HSE06 on r2SCAN geometries run on amorphous In-Ga-Zn-O (In:Ga:Zn = 2:2:1), O atom (bonded to 3 In and 1 Ga; to 3 In without the defect; 3.23 Å from the defect) at interstitial H (charge +1; as a hydroxyl; nearest metals Ga at 2.4 Å, In at 2.6 Å, In at 2.7 Å, In at 3.0 Å and Ga at 3.3 Å) (remark: such values missed their lab check; a learned potential made the glass; includes a lasting rearrangement of the glass) finished: quadrupole coupling C_Q of ¹⁷O = -3.05 MHz
r2SCAN run on low-density non-crystalline InGaZnO₄ (mass density 5.53 g/cm³), O atom (bonded to 1 Ga and 3 Zn; 3.91 Å from the defect) at interstitial H (charge +1; as a hydroxyl; nearest metals Ga at 2.3 Å, Zn at 2.6 Å, Zn at 2.9 Å, Zn at 3.6 Å and Zn at 3.6 Å) (remark: such values missed their lab check; a learned potential made the glass; includes a lasting rearrangement of the glass) finished: quadrupole coupling C_Q of ¹⁷O = 1.82 MHz, field-gradient asymmetry η = 0.58
LAK on r2SCAN geometries run on a-Ga-Zn-O (cation ratio Ga:Zn = 2:1), O atom (bonded to 2 Ga and 1 Zn; 3.00 Å from the defect) at an O vacancy (charge +2; the missing O was bonded to 2 Ga and 2 Zn; nearest metals Ga at 1.8 Å, Zn at 2.3 Å, Zn at 2.6 Å, Ga at 2.6 Å and Zn at 3.0 Å) (remark: such values missed their lab check; a learned potential made the glass; includes a lasting rearrangement of the glass) finished: quadrupole coupling C_Q of ¹⁷O = 4.88 MHz
LAK on r2SCAN geometries run on amorphous In-Ga oxide (In:Ga = 3:1), O atom (bonded to 2 In and 1 Ga; 3.38 Å from the defect) at interstitial H (charge -1; as H on metal; nearest metals In at 1.8 Å, In at 2.0 Å, Ga at 2.8 Å, In at 3.0 Å and Ga at 3.1 Å) (remark: such values missed their lab check; a learned potential made the glass; usually not the lowest form at this charge) finished: quadrupole coupling C_Q of ¹⁷O = 3.61 MHz
LAK on r2SCAN geometries run on amorphous In-Ga-Zn-O (In:Ga:Zn = 4:1:1), O atom (bonded to 3 In and 1 Zn; 3.05 Å from the defect) at interstitial H (charge -1; as a hydroxyl; nearest metals In at 2.4 Å, Zn at 2.5 Å, In at 2.5 Å, In at 2.8 Å and In at 2.9 Å) (remark: such values missed their lab check; a learned potential made the glass; metals trap two of the electrons, and in HSE06 such forms are almost never as stable as charge +1; includes a lasting rearrangement of the glass) finished: quadrupole coupling C_Q of ¹⁷O = 1.25 MHz
r2SCAN run on amorphous In-Ga-Zn-O (In:Ga:Zn = 2:1:1), O atom (bonded to 3 In and 1 Ga at 1.97 to 2.22 Å), quenched structure 6, no defects (remark: such values missed their lab check; a learned potential made the glass) finished: quadrupole coupling C_Q of ¹⁷O = 3.53 MHz, field-gradient asymmetry η = 0.47
HSE06 on r2SCAN geometries run on amorphous form of Ga₂O₃, O atom (bonded to 3 Ga; 3.18 Å from the defect) at interstitial H (charge -1; as H on metal; nearest metals Ga at 1.5 Å, Ga at 3.0 Å, Ga at 3.1 Å, Ga at 3.1 Å and Ga at 3.2 Å) (remark: such values missed their lab check; a learned potential made the glass; usually not the lowest form at this charge) finished: quadrupole coupling C_Q of ¹⁷O = 4.71 MHz
r2SCAN run on a-In-Zn-O (cation ratio In:Zn = 1:1), O atom (bonded to 4 In at 2.10 to 2.26 Å), quenched structure 4, no defects (remark: such values missed their lab check; a learned potential made the glass) finished: quadrupole coupling C_Q of ¹⁷O = 2.55 MHz, field-gradient asymmetry η = 0.72
LAK on r2SCAN geometries run on a-In-Ga-O (cation ratio In:Ga = 2:1), O atom (bonded to 3 In and 1 Ga; 3.94 Å from the defect) at an O vacancy holding one H (charge -1; as H on metal; the missing O was bonded to 2 In and 1 Ga; nearest metals In at 1.4 Å, In at 1.9 Å, Ga at 2.2 Å, In at 3.4 Å and In at 3.4 Å) (remark: such values missed their lab check; a learned potential made the glass; metals trap two of the electrons, and in HSE06 such forms are almost never as stable as charge +1) finished: quadrupole coupling C_Q of ¹⁷O = -1.77 MHz
HSE06 on r2SCAN geometries run on amorphous In-Ga-Zn-O (In:Ga:Zn = 3:1:1), O atom (bonded to 1 In, 1 Ga and 1 Zn; 2.17 Å from the defect) at interstitial H (charge +1; as a hydroxyl; nearest metals In at 2.6 Å, Zn at 2.7 Å, In at 2.7 Å, Ga at 2.7 Å and In at 2.8 Å) (remark: such values missed their lab check; a learned potential made the glass) finished: quadrupole coupling C_Q of ¹⁷O = 3.43 MHz
r2SCAN run on amorphous In-Ga-Zn-O (In:Ga:Zn = 2:1:2), O atom (bonded to 3 In and 1 Zn at 1.88 to 2.38 Å), quenched structure 2, no defects (remark: such values missed their lab check; a learned potential made the glass) finished: quadrupole coupling C_Q of ¹⁷O = 3.42 MHz, field-gradient asymmetry η = 0.21
HSE06 on r2SCAN geometries run on amorphous In-Ga-Zn-O (In:Ga:Zn = 1:3:6), O atom (bonded to 1 Ga and 2 Zn; 2.81 Å from the defect) at an O vacancy (charge 0; the missing O was bonded to 1 Ga and 2 Zn; nearest metals Zn at 1.6 Å, Ga at 1.6 Å, Zn at 2.2 Å, Zn at 2.6 Å and Ga at 3.3 Å) (remark: such values missed their lab check; a learned potential made the glass) finished: quadrupole coupling C_Q of ¹⁷O = 4.43 MHz
LAK on r2SCAN geometries run on amorphous In2O3, O atom (bonded to 4 In; 3.00 Å from the defect) at interstitial H (charge +1; as a hydroxyl; nearest metals In at 2.9 Å, In at 2.9 Å, In at 2.9 Å, In at 3.1 Å and In at 3.1 Å) (remark: such values missed their lab check; a learned potential made the glass) finished: quadrupole coupling C_Q of ¹⁷O = 2.85 MHz
LAK on r2SCAN geometries run on a-In-Zn-O (cation ratio In:Zn = 1:5), O atom (bonded to 2 In and 2 Zn; 2.74 Å from the defect) at an O vacancy (charge +2; the missing O was bonded to 3 In and 2 Zn; nearest metals In at 2.5 Å, In at 2.5 Å, Zn at 2.5 Å, In at 2.6 Å and Zn at 2.7 Å) (remark: such values missed their lab check; a learned potential made the glass) finished: quadrupole coupling C_Q of ¹⁷O = 3.70 MHz
HSE06 on r2SCAN geometries run on amorphous In-Ga-Zn-O (In:Ga:Zn = 1:2:1), O atom (bonded to 1 In and 2 Ga; 2.76 Å from the defect) at an O vacancy holding one H (charge +1; as H on metal; the missing O was bonded to 1 In, 2 Ga and 1 Zn; nearest metals Zn at 1.9 Å, In at 2.0 Å, Ga at 2.4 Å, Ga at 2.9 Å and Ga at 3.2 Å) (remark: such values missed their lab check; a learned potential made the glass; includes a lasting rearrangement of the glass) finished: quadrupole coupling C_Q of ¹⁷O = 5.62 MHz
LAK on r2SCAN geometries run on amorphous In-Ga-Zn-O (In:Ga:Zn = 1:4:1), O atom (bonded to 1 In and 2 Ga; 2.34 Å from the defect) at interstitial H (charge -1; as a hydroxyl; nearest metals Ga at 2.4 Å, Ga at 2.5 Å, Ga at 2.9 Å, In at 3.1 Å and Ga at 3.3 Å) (remark: such values missed their lab check; a learned potential made the glass; metals trap two of the electrons, and in HSE06 such forms are almost never as stable as charge +1; the sign means little, as η is near 1) finished: quadrupole coupling C_Q of ¹⁷O = 4.60 MHz
r2SCAN run on amorphous In-Ga-Zn-O (In:Ga:Zn = 5:1:6), O atom (bonded to 3 In and 1 Zn; 3.99 Å from the defect) at interstitial H (charge -1; as H on metal; nearest metals In at 1.9 Å, In at 1.9 Å, In at 2.8 Å, Zn at 3.0 Å and Zn at 3.2 Å) (remark: such values missed their lab check; a learned potential made the glass; usually not the lowest form at this charge) finished: quadrupole coupling C_Q of ¹⁷O = -1.73 MHz, field-gradient asymmetry η = 0.78
HSE06 on r2SCAN geometries run on a-In-Zn-O (cation ratio In:Zn = 1:3), O atom (bonded to 1 In and 3 Zn at 1.92 to 2.58 Å), quenched structure 1, no defects (remark: such values missed their lab check; a learned potential made the glass) finished: quadrupole coupling C_Q of ¹⁷O = 4.24 MHz
LAK on r2SCAN geometries run on amorphous In-Ga oxide (In:Ga = 1:5), O atom (bonded to 3 Ga at 1.83 to 1.97 Å), defect-free, quenched sample 1 (remark: such values missed their lab check; a learned potential made the glass) finished: quadrupole coupling C_Q of ¹⁷O = 5.22 MHz
LAK on r2SCAN geometries run on amorphous In-Ga-Zn-O (In:Ga:Zn = 10:1:1), O atom (bonded to 4 In at 2.21 to 2.30 Å), quenched structure 4, no defects (remark: such values missed their lab check; a learned potential made the glass; the sign means little, as η is near 1) finished: quadrupole coupling C_Q of ¹⁷O = 1.35 MHz
LAK on r2SCAN geometries run on a-In-Ga-O (cation ratio In:Ga = 1:2), O atom (bonded to 2 In and 1 Ga at 1.81 to 2.10 Å), quenched structure 1, no defects (remark: such values missed their lab check; a learned potential made the glass) finished: quadrupole coupling C_Q of ¹⁷O = 4.57 MHz
LAK on r2SCAN geometries run on amorphous In-Ga-Zn oxide (In:Ga:Zn = 5:1:3), O atom (bonded to 3 In and 1 Zn; 3.48 Å from the defect) at an O vacancy holding one H (charge +1; as H on metal; the missing O was bonded to 2 In and 1 Zn; nearest metals In at 2.1 Å, In at 2.1 Å, Zn at 2.2 Å, In at 3.2 Å and Zn at 3.2 Å) (remark: such values missed their lab check; a learned potential made the glass) finished: quadrupole coupling C_Q of ¹⁷O = -0.89 MHz
HSE06 on r2SCAN geometries run on amorphous In-Zn oxide (In:Zn = 2:1), O atom (bonded to 4 In; 3.82 Å from the defect) at an O vacancy (charge +2; the missing O was bonded to 3 In; nearest metals In at 2.2 Å, In at 2.2 Å, In at 2.8 Å, In at 3.3 Å and In at 3.6 Å) (remark: such values missed their lab check; a learned potential made the glass; includes a lasting rearrangement of the glass) finished: quadrupole coupling C_Q of ¹⁷O = 2.86 MHz
LAK on r2SCAN geometries run on amorphous Ga-Zn oxide (Ga:Zn = 5:1), O atom (bonded to 3 Ga; 3.76 Å from the defect) at an O vacancy holding two H (charge +2; as one H on metal and a hydroxyl; the missing O was bonded to 2 Ga and 2 Zn; nearest metals Ga at 1.8 Å, Zn at 2.2 Å, Ga at 2.3 Å, Zn at 2.5 Å and Ga at 3.2 Å) (remark: such values missed their lab check; a learned potential made the glass) finished: quadrupole coupling C_Q of ¹⁷O = 3.99 MHz
r2SCAN run on amorphous In-Ga-Zn-O (In:Ga:Zn = 1:3:2), O atom (bonded to 1 Ga and 3 Zn at 1.84 to 2.10 Å), quenched structure 4, no defects (remark: such values missed their lab check; a learned potential made the glass) finished: quadrupole coupling C_Q of ¹⁷O = -1.72 MHz, field-gradient asymmetry η = 0.64
r2SCAN with semicore states run on amorphous In-Ga-Zn oxide (In:Ga:Zn = 3:2:1), O atom (bonded to 3 Ga at 1.86 to 1.88 Å), defect-free, quenched sample 2 (remark: such values missed their lab check; a learned potential made the glass) finished: quadrupole coupling C_Q of ¹⁷O = 4.19 MHz
r2SCAN run on amorphous In-Ga oxide (In:Ga = 1:1), O atom (bonded to 1 In and 2 Ga; 3.72 Å from the defect) at an O vacancy (charge +2; the missing O was bonded to 2 In and 1 Ga; nearest metals In at 2.1 Å, Ga at 2.5 Å, In at 2.6 Å, In at 3.2 Å and In at 3.3 Å) (remark: such values missed their lab check; a learned potential made the glass; includes a lasting rearrangement of the glass) finished: quadrupole coupling C_Q of ¹⁷O = 5.33 MHz, field-gradient asymmetry η = 0.44
LAK on r2SCAN geometries run on amorphous In-Ga-Zn-O (In:Ga:Zn = 1:1:4), O atom (bonded to 1 In and 3 Zn; 3.22 Å from the defect) at interstitial H (charge +1; as a hydroxyl; nearest metals Ga at 2.5 Å, Zn at 2.5 Å, Zn at 2.5 Å, Zn at 2.6 Å and Zn at 2.9 Å) (remark: such values missed their lab check; a learned potential made the glass) finished: quadrupole coupling C_Q of ¹⁷O = 1.89 MHz
r2SCAN with semicore states run on amorphous In-Ga-Zn-O (In:Ga:Zn = 4:2:3), O atom (bonded to 1 In, 1 Ga and 2 Zn at 1.84 to 2.27 Å), quenched structure 5, no defects (remark: such values missed their lab check; a learned potential made the glass) finished: quadrupole coupling C_Q of ¹⁷O = -4.52 MHz
HSE06 on r2SCAN geometries run on amorphous In-Ga-Zn-O (In:Ga:Zn = 3:1:2), O atom (bonded to 3 Ga; 2.94 Å from the defect) at an O vacancy holding one H (charge +1; as H on metal; the missing O was bonded to 2 In and 1 Ga; nearest metals Ga at 1.8 Å, In at 2.2 Å, In at 2.4 Å, Ga at 3.4 Å and Zn at 3.5 Å) (remark: such values missed their lab check; a learned potential made the glass) finished: quadrupole coupling C_Q of ¹⁷O = 6.36 MHz
LAK on r2SCAN geometries run on a-In-Zn-O (cation ratio In:Zn = 5:1), O atom (bonded to 4 In; 2.94 Å from the defect) at interstitial H (charge -1; as a hydroxyl; nearest metals In at 2.6 Å, In at 2.7 Å, In at 2.8 Å, In at 2.9 Å and In at 2.9 Å) (remark: such values missed their lab check; a learned potential made the glass; it may ionize in a larger cell; metals trap two of the electrons, and in HSE06 such forms are almost never as stable as charge +1; includes a lasting rearrangement of the glass) finished: quadrupole coupling C_Q of ¹⁷O = 2.01 MHz